DFT results

We ran harmonic transition-state theory on optB88-vdW//rev-vdW-DF2 on CH3CH2I* → CH2CH2I* + H* on Ru(0001) with 1.3 2,4-dimethylpentadienyl ligands per nm² preadsorbed (1.59 nm² cell, dmpd: 2,4-dimethylpentadienyl) (remark: the same calculation in rev-vdW-DF2 missed its lab check on clean surfaces' barriers; any barrier to entering the layer is left out; the saddle is mainly another motion than the bond's breaking; may be too fast, as any rise to the separated fragments isn't counted; a reactant or product has no intact minimum; further bonds break past the saddle) and found that its log10(s_r) at 300 °C, with s_r the reactive sticking coefficient without blocking by the layer is 0.0.
We ran harmonic transition-state theory on optB88-vdW//rev-vdW-DF2 on the surface reaction (CH3)3CNH2_ads → CH3C(CH2)(CH3)NH2_ads + H_ads on Mo(110) with 8.0 × 10¹⁴ cm⁻² of preadsorbed Cl (slab area 1.12 × 10⁻¹⁴ cm² per cell) (remark: the same calculation in rev-vdW-DF2 missed its lab check on clean surfaces' barriers; the barrier may be too high, as the path starts above the reactants' lowest state; may be too fast, as any rise to the separated fragments isn't counted) and found that its log10(s_r) at 300 °C, with s_r the reactive sticking coefficient without blocking by the layer is -14.3.